Formula; Space group; System; Method; Electron affinity [eV]
orthorhombic ordered Cd0.25Zn0.75O (010) surface; Pmn2_1; CdZnO-terminated, with O beneath, from the bulk band edges; HSE06; 4.53